{"formula": "an extra La atom in amorphous WO3", "case": "charge +3, mean over cells", "xc": "r2SCAN meta-GGA", "remark": "a learned potential made the glass", "Bader charge of La (at the transition state of migration) [e]": 2.33, "net spin moment (at the transition state of migration) [μB]": 0.0, "distance from La to its nearest atom (at the transition state of migration) [Å]": 2.21, "strain energy of the glass (at the transition state of migration) [eV]": 2.17}
{"formula": "β-Ga2O3", "case": "Li substitutional on Ga neighboring a Zn substitutional on Ga, in its lowest form at each charge", "xc": "r2SCAN meta-GGA", "remark": "not checked against measurements", "transition level above valence band (0/-1) [eV]": 0.91, "pressure coefficient of the transition level's height above the valence band (0/-1) [meV/GPa]": -3, "pressure coefficient of the transition level's depth below the conduction band (0/-1) [meV/GPa]": 48}
{"formula": "α-cristobalite SiO2(101) with 4.9 single silanols per nm²", "case": "Si atom (in C3H9O4Si; bonded to 2 O and C, and to O of the surface) of the adsorbed product of the step O-SiHMe(OEt)* + O3 → O-SiMe(OEt)(OOOH)* (earlier: SiHMe(OEt)2 binds at O-H and loses OEt as EtOH), coverage 0.61 per nm²", "xc": "r2SCAN ΔSCF on r2SCAN+rVV10 geometries", "remark": "its lab check passed, but had no case like this; the product may have lower forms", "core-level Si 2p3/2 binding energy (from the vacuum level of the adsorbate-free surface, calibrated to one measured line) [eV]": 108.14, "core-level Si 2p3/2 binding-energy shift (relative to the substrate's own line) [eV]": -0.51, "initial-state part of the Si 2p3/2 shift (relative to the substrate's own line) [eV]": -0.38, "final-state (screening) part of the Si 2p3/2 shift (relative to the substrate's own line) [eV]": -0.13}
{"formula": "F-passivated 2×1 Si(100) surface with each dimer atom capped by a single F", "case": "recoil ejection of SiF from the surface, kick 50° from the outward normal at a random open azimuth to the group SiF as a whole, which has 3 Si-Si bonds to the surface and whose Si lies 1.51 Å below the highest atom, 1.18 nm² cell at 0 K", "xc": "r2SCAN molecular dynamics", "remark": "not checked against measurements; may be off, as the trajectory didn't conserve energy well", "outward kinetic energy left to the SiF2 once it has escaped (estimated after a recoil of 7.925 eV) [eV]": 0.22}
{"formula": "interstitial H near the SiO2/Ge(001) interface", "case": "1.0 Å into the amorphous SiO2 from interface 2, bonded to 1 O at charge +1, bonded to 1 O at charge -1, Fermi level at the VBM of Ge, against H2 molecules", "xc": "r2SCAN meta-GGA", "remark": "one site in one model; includes a wider rearrangement of the stack; the H stays a proton, with its electrons on the stack's own atoms; not checked against measurements", "formation energy (charge -1) [eV]": 1.02}
{"formula": "NiSi2", "case": "(597) surface, fluorite structure, unreconstructed, terrace ending in a whole Si-Ni-Si layer, vicinal to (111), third lowest-energy edge termination in PBEsol at midway chemical potentials, whose least coordinated atom is Ni with 4 neighbours, with 1 fewer Si atom per period than the crystal and its terraces would have", "xc": "DFT (PBEsol)", "remark": "not checked against measurements", "work function [eV]": 4.59}
{"formula": "cubic ordered Mg0.25Zn0.75Se", "sg": "P-43m", "case": "Ge substitutional on Se, an ordered alloy", "xc": "r2SCAN with HSE06 band edges", "zero phonon line (hole capture at charge -1) [eV]": 1.49, "relaxation energy (hole capture at charge -1) [eV]": 0.38, "mean phonon energy (hole capture at charge -1) [meV]": 23, "lower bound on the Huang Rhys factor (hole capture at charge -1)": 16.5, "classical barrier to nonradiative capture (hole capture at charge -1) [eV]": 0.81, "emission width at 300 K (hole capture at charge -1) [eV]": 0.34}
{"formula": "wurtzite AlN", "case": "Li substitutional on Al neighboring a Sc substitutional on Al, charge -1, spin 1/2, about Cs symmetry, nucleus: Li with 4 N at 1.95 to 2.29 Å, part of the defect, 2.29 Å from the atom with the most spin", "xc": "HSE06 hybrid DFT", "isotropic ⁷Li hyperfine coupling a [MHz]": -7.57, "axial ⁷Li hyperfine coupling b (A∥ = a + 2b) [MHz]": 2.62, "quadrupole coupling eQVzz/h of ⁷Li [MHz]": -0.39, "field-gradient asymmetry η": 0.14, "net spin on the atom (in its Voronoi cell) [electrons]": 0.017, "net s spin on the atom (in its PAW sphere) [electrons]": -0.001}
{"formula": "amorphous In-Ga-Zn-O (In:Ga:Zn = 2:1:2)", "case": "O atom (bonded to 1 In, 1 Ga and 1 Zn; to 2 Ga and 1 Zn without the defect; 2.23 Å from the defect) at interstitial H (charge -1; as H on metal; nearest metals Ga at 1.6 Å, Ga at 1.9 Å, Zn at 3.1 Å, In at 3.1 Å and Ga at 3.4 Å)", "xc": "r2SCAN meta-GGA", "remark": "such values missed their lab check; a learned potential made the glass; usually not the lowest form at this charge; includes a lasting rearrangement of the glass", "quadrupole coupling C_Q of ¹⁷O [MHz]": 5.21, "field-gradient asymmetry η": 0.23}
{"formula": "gas-phase ion-pair formation e⁻ + MnCp(C2H4)(CO)2 → Mn(C2H4)(CO)2⁺ + Cp⁻ + e⁻", "xc": "ωB97M-V//ωB97X-D3(BJ)", "remark": "not checked against measurements; the double hybrid and the other functionals disagree", "thermochemical threshold energy at 0 K [eV]": 7.93}
{"formula": "polar orthorhombic HfO2", "sg": "Pca2_1", "case": "Y substitutional on Hf neighboring interstitial H, charge -1, spin 1/2, about C1 symmetry, nucleus: Hf with 7 O at 2.01 to 2.27 Å and 1 H at 2.18 Å, 2.18 Å from the atom with the most spin", "xc": "DD-PBE0 on HSE06 geometries", "remark": "this charge is never the stable one; the electron may be partly the host's own", "net spin on the atom (in its Voronoi cell) [electrons]": 0.063}
{"formula": "clean (1-102) face of α-phase Al2O3", "case": "etch step *AlF + HF(g) → *AlF-F + H (on 1 O), where F is shared with Al (HF splitting its H-F bond; once the site has reacted with 1 HF), 1.22 nm² cell", "xc": "r2SCAN+rVV10", "calculated gap of the thin slab with its surface states (before the step) [eV]": 4.72, "calculated gap of the thin slab with its surface states (after the step, with any gaseous product gone) [eV]": 4.67}
{"formula": "Si dangling bond back-bonded to three O atoms near the SiO2/Si(110) interface", "case": "4.3 Å into the amorphous SiO2 from interface 2, total charge 0, reaction: Si• + H2O → Si-OH + H", "xc": "RPBE", "remark": "one path at one site in one model; an end point may not be fully relaxed; the path dips below its end; not checked against measurements", "reaction energy (final less initial state) [eV]": -0.24}
{"formula": "MgZnO2, Pmc2₁ phase, with 6.25% of O replaced by F (2.6 × 10^21 cm^-3)", "case": "ordered alloy, periodic array of neutral dopants, site beside 2 Mg and 2 Zn, at the undoped r2SCAN lattice, site symmetry m, no spin-orbit coupling", "xc": "HSE06 on r2SCAN geometries", "remark": "this method missed its lab check; another form is close in energy, and other methods may prefer it", "optical effective mass along a (undoped host with as many electrons in rigid bands) [m_e]": 0.567, "optical effective mass along b (undoped host with as many electrons in rigid bands) [m_e]": 0.584, "optical effective mass along c (undoped host with as many electrons in rigid bands) [m_e]": 0.574}
{"formula": "gaseous CrMe2", "case": "name: dimethylchromium", "xc": "binary-encounter-Bethe (BEB) theory on G0W0 levels//ωB97X-D3(BJ)", "remark": "not checked against measurements", "electron-impact ionization rate coefficient (Maxwellian electrons, kT = 2 eV) [m³/s]": 5.4e-16, "electron-impact ionization rate coefficient (Maxwellian electrons, kT = 3 eV) [m³/s]": 3.6e-15, "electron-impact ionization rate coefficient (Maxwellian electrons, kT = 5 eV) [m³/s]": 2e-14, "electron-impact ionization rate coefficient (Maxwellian electrons, kT = 10 eV) [m³/s]": 9.2e-14}
{"formula": "the reaction Ru(CH2CHCHCH2)(PhEt)* + O* → Ru(cyclo[C(CH2CH2)CHCHCHCHCH])(CH2CHCHCH2)* + OH* on Ru(10-15) precovered with 5.9 O per nm²", "case": "1.69 nm² cell, PhEt: ethylbenzene", "xc": "harmonic transition-state theory on rev-vdW-DF2", "remark": "this method missed its lab check on clean surfaces' barriers; the layer rearranges into a higher form than its reference, and a lower one may exist; the search may have missed a lower arrangement of the layer; may be too fast, as any rise to the separated fragments isn't counted; further bonds break past the saddle", "log10 of the forward rate constant in s⁻¹ (200 °C, per site at unit coverages)": -1.7, "log10 of the forward rate constant in s⁻¹ (300 °C, per site at unit coverages)": 0.6, "log10 of the forward rate constant in s⁻¹ (400 °C, per site at unit coverages)": 2.2}
{"formula": "the gas-phase ion-pair formation e⁻ + W(CO)4(PMe3) → W(CO)4⁻ + PMe3⁺ + e⁻", "xc": "PBE0-D3(BJ)//ωB97X-D3(BJ)", "remark": "not checked against measurements", "thermochemical threshold energy at 0 K [eV]": 7.84}
{"formula": "amorphous In-Ga-Zn-O (In:Ga:Zn = 1:4:1)", "case": "O atom (neighbours Ga at 1.87 Å (which has 4 O), Zn at 1.93 Å (4 O), In at 2.23 Å (6 O); 1.43 Å from the defect) at an O vacancy (charge +2; the missing O was bonded to 2 Ga and 1 Zn; nearest metals Zn at 2.0 Å, Ga at 2.3 Å, Ga at 2.6 Å, In at 3.0 Å and Ga at 3.7 Å), 1 eV broadening, energy scale calibrated to ZnO's measured peak", "xc": "r2SCAN with a full core hole", "remark": "not checked against measurements; a learned potential made the glass; includes a lasting rearrangement of the glass", "peak cross-section of the O K-edge absorption (1st of 3 peaks) [Mb]": 1.19, "peak cross-section of the O K-edge absorption (2nd of 3 peaks) [Mb]": 0.81, "peak cross-section of the O K-edge absorption (3rd of 3 peaks) [Mb]": 0.39}
{"formula": "gaseous VO(NH2)3", "case": "name: triamidooxovanadium", "xc": "binary-encounter-Bethe (BEB) theory on G0W0 levels//ωB97X-D3(BJ)", "remark": "not checked against measurements", "peak total electron-impact ionization cross section [Å²]": 14.2, "electron energy at the peak of the ionization cross section [eV]": 82}
{"formula": "gaseous Si(GeH3)(OMe)3", "case": "name: (germyl)trimethoxysilane", "xc": "G0W0@ωB97X-D3(BJ)//ωB97X-D3(BJ)", "binding energy of occupied level 13 (counted from the highest, with levels of like energy grouped) [eV]": 18.7}
{"formula": "Mn segregated to the Ir(111)/Ru(0001) coherent interface", "case": "one solute atom per 0.77 nm², matched at 1:1 surface cells, rotated by 0°, Ru strained by 0.5% and 0.5%", "xc": "RPBE", "remark": "the same calculation in r2SCAN missed its lab check; an idealized interface, with no sites tried inside the Ru; the conductor would break within itself first", "Rice-Wang change in the work of separation per solute atom (negative if embrittling) (solute on the Ru fracture surface) [eV]": 0.92}
{"formula": "[Fe(C5H7O2)2(H2O)2]⁺ in aqueous solution", "case": "octahedral, sextet, ligand bound by 4 carbonyl O; ligand, in any protonation state: acetylacetonate", "xc": "ωB97M-V/SMD//B3LYP-D4 with no outer waters", "lowest Wiberg bond order from Fe to the ligand's carbonyl O": 0.30, "highest Wiberg bond order from Fe to the ligand's carbonyl O": 0.36, "lowest Wiberg bond order from Fe to water": 0.17, "highest Wiberg bond order from Fe to water": 0.18}
{"formula": "clean Ge(100) (p(2×2), buckled dimers)", "case": "one impact of a neutral 25 eV Ar atom, incident along the normal, on a line that passes 1.00 Å from Ge 1.6 Å below the top and 1.57 Å from Ge 3.0 Å below the top, slab at 0 K, depths below the host's highest atom, negative above it", "xc": "r2SCAN molecular dynamics", "remark": "one trajectory, not a mean", "depth of the projectile (at 1.2 fs) [Å]": -2.62, "depth of the projectile (at 7.1 fs) [Å]": -1.97, "depth of the projectile (at 13 fs) [Å]": -1.32, "depth of the projectile (at 19 fs) [Å]": -0.67, "depth of the projectile (at 25.4 fs) [Å]": -0.03, "depth of the projectile (at 32.9 fs) [Å]": 0.58}
{"formula": "reaction CuI* + H* → Cu* + HI* on Al-terminated θ-CuAl2(001) precovered with 19.2 H per nm²", "case": "1.46 nm² cell", "xc": "harmonic transition-state theory on optB88-vdW//rev-vdW-DF2", "remark": "the same calculation in rev-vdW-DF2 missed its lab check on clean surfaces' barriers; the surface itself rearranges; the layer rearranges into a higher form than its reference, and a lower one may exist; the path's real top is probably higher; only an estimate, as no saddle converged", "log10 of the backward rate constant in s⁻¹ (300 °C, per site at unit coverages)": 8.8}
{"formula": "amorphous In-Zn oxide (In:Zn = 1:1)", "case": "In atom (bonded to 5 O; 2.56 Å from the defect) at interstitial H (charge +1; as a hydroxyl; nearest metals Zn at 2.5 Å, Zn at 2.5 Å, In at 2.6 Å, Zn at 2.9 Å and Zn at 2.9 Å)", "xc": "r2SCAN meta-GGA", "remark": "such values missed their lab check, which had only other elements; a learned potential made the glass; the sign means little, as η is near 1", "quadrupole coupling C_Q of ¹¹⁵In [MHz]": -238, "field-gradient asymmetry η": 0.92}
{"formula": "NF3 on an otherwise clean Al(111) surface", "case": "coverage 0.91 per nm², reacted: split into N (on Al) and 3 × F (on Al), 3 F-N bonds opened", "xc": "r2SCAN+rVV10", "remark": "this method missed its lab check; other products may be lower", "reactive adsorption energy from the gas (negative if exothermic) [eV]": -12.93}
{"formula": "SiH2I2* → SiHI2* + H* on Ru/Si-terminated CsCl-type RuSi(110) with 5.1 I/nm² preadsorbed", "case": "0.97 nm² cell", "xc": "harmonic transition-state theory on r2SCAN+rVV10//rev-vdW-DF2", "remark": "the same calculation in rev-vdW-DF2 missed its lab check on clean surfaces' barriers; the layer rearranges into a higher form than its reference, and a lower one may exist", "log10 of the backward rate constant in s⁻¹ (300 °C, per site at unit coverages)": 8.0}
{"formula": "cubic ordered Ga0.75Al0.25P", "sg": "P-43m", "case": "I substitutional on P, an ordered alloy", "xc": "HSE06 hybrid DFT", "remark": "may be too deep; a charge may not be stable; a less sure level", "transition level above valence band (+2/+1) [eV]": 1.75, "transition level below conduction band (+2/+1) [eV]": 0.54, "transition level above valence band (+1/0) [eV]": 1.83, "transition level below conduction band (+1/0) [eV]": 0.46}
{"formula": "parallel-plate capacitor of wurtzite-type Al0.67Sc0.33N(0001) with both W(110) plates grounded", "case": "8 cation planes thick, ordered alloy with zigzag chains of the rarer cation, bcc W strained to fit the film, abrupt single-domain model, with 1/3 N added for each outermost cation at its top interface, polarized toward the top interface", "xc": "LDA on r2SCAN+rVV10 geometries", "remark": "the same calculation in HSE06 missed its lab check", "electron barrier (interface that the polarization points away from) [eV]": 0.70, "electron barrier (interface that the polarization points toward) [eV]": 1.27, "hole barrier (interface that the polarization points away from) [eV]": 2.11, "hole barrier (interface that the polarization points toward) [eV]": 1.54}
{"formula": "hexagonal SiC", "sg": "P6_3mc", "case": "W on Si's site at the C core of the basal 90° Shockley partial, 4H polytype, Burgers vector 1/3⟨1-100⟩, line along ⟨11-20⟩, glide plane (0001), core structure: glide set, with the double-period reconstruction, one defect per 12.3 Å of line", "xc": "HSE06 on r2SCAN geometries", "remark": "the same calculation in r2SCAN missed its lab check in Si", "binding energy to the dislocation (positive if they attract, Fermi level at mid-gap, charge 0 at the core and +1 in the bulk) [eV]": 1.98, "binding energy to the dislocation (positive if they attract, charge +2) [eV]": 0.80, "binding energy to the dislocation (positive if they attract, charge +1) [eV]": 1.10, "binding energy to the dislocation (positive if they attract, charge 0) [eV]": 2.10}
{"formula": "H-transfer step from adsorbed HCOO to the Pt(111) surface, HCOO* → CO2* + H*", "xc": "rev-vdW-DF2", "remark": "this method missed its lab check", "activation barrier from the adsorbed reactant [eV]": 1.06}
{"formula": "added oxygen atom in amorphous Ru80P20", "case": "in one cell, at the highest saddle of the easiest endless path, with nearby atoms Ru 1.95, Ru 2.00, Ru 2.03, Ru 2.06 Å away, without zero-point energy", "xc": "PBEsol on rescaled r2SCAN geometries", "remark": "not checked against measurements; for H in metallic glasses such barriers are mostly above the measured ones; a learned potential made the glass", "activation energy of permeation (per atom, from triplet O2 gas) [eV]": 0.87}